Simulation summary

Compound; Space group; Case; Functional; Calculated smallest valence-to-conduction band gap at the same k-point [eV]
NaBa4Ta3O12; Im-3m, No. 229; shear strain of +4.5% between the [110] and [001] directions; HSEsol+SOC; 4.338